| Crystal | System | Method | Remark | Result |
|---|---|---|---|---|
| clean Si(001)-2×1 | band of the Si-C stretch of CH3 bonded to Si (mixed with the wag of SiH2 bonded to C and Ge; one mode per cell) at the reacting site after the step SiH3CH3(g) → SiH2CH3* + H* (at the two atoms of one dimer (bare Si and bare Ge)), 2.4 nm² cell | rev-vdW-DF2 | the product may have lower forms | d_avg of the bonds involved in the stretching mode 1.881 angstrom |
| α-cristobalite SiO2(101) slab bearing 4.9 single silanols (≡Si-OH) per square nanometer of surface | band of the symmetric C-H stretch of CH3 bonded to Si (2 modes per cell) at the reacting site after the step O-H* + SiMe3Cl → O-SiMe2Cl* + CH4, cell area 1.6 nm² | r²SCAN+rVV10 | the product may have lower forms | d_avg of the bonds involved in the stretching mode 1.094 angstrom; bond-parallel Cartesian force constant k_∥ between the two bonded atoms 30.2 eV/Å² |
| β-Si3N4(10-10) with surface densities of 4.5 nm⁻² for NH2 and 4.5 nm⁻² for NH | band of the N-H stretch of NH bonded to two Si (6 modes per cell), cell area 1.3 nm² | HSE06-D3(BJ) | - | d_avg of the bonds involved in the stretching mode 1.011 angstrom |
| otherwise H-saturated Ge(110) surface | band of the antisymmetric Si-H stretch of SiH3 bonded to Ge (2 modes per cell) at the reacting site after the step SiH4(g) → SiH3* + H* (at two bonded surface atoms (bare Ge and bare Ge)), cell area 1.4 nm² | GGA-PBEsol | the product may have lower forms | d_avg of the bonds involved in the stretching mode 1.499 angstrom |
| hydroxylated α-Al2O3(0001), with 15.3 bridging OH per nm² | band of the O-H stretch of weakly hydrogen-bonded OH bonded to two Al and Mo (one mode per cell) at the reacting site after the step O-H* + O-MoF5* → (O)2MoF4* + HF (earlier: MoF6 binds at O-H and loses F as HF), 1.4 nm² cell | rev-vdW-DF2 | the product may have lower forms | d_avg of the bonds involved in the stretching mode 0.974 angstrom |